Calculations on aluminum (111) [Fm-3m]/hafnium disulfide (0001) [P-3m1] with r2SCAN+rVV10 yield a minimum interfacial distance of 2.55 Å and an interfacial dipole energy of -1.14 eV.
Calculations on AgMg (110) on a B-terminated vanadium diboride (0001) substrate with r2SCAN+rVV10 yield a separation work of 2.72 J/m², an interfacial work of adhesion (bounded above by 2γ of the metal) of 2.18 J/m², an angle of contact of 0 degrees and an interfacial spacing d of 2.13 Å.